Calculated properties

With r2SCAN meta-GGA, we obtain for Co2 In1 Ni2 Sc1 Sn2 (P-4m2) a shear modulus of 47 GPa and a tensile modulus of 126 GPa.

Calculations on Ge3 Sc5 (P6_3/mcm) with r²SCAN+rVV10 yield a shear modulus of 75 GPa and a tensile modulus of 177 GPa.